Calculated properties

With r2SCAN+SOC, we obtain for a neutral Cu interstitial in Ga4AsSb3 (space group P-4m2) (32-atom cell, from the pure elements) (remark: doubtful: it includes the strain energy of another functional's geometry) a formation energy of 1.75 eV.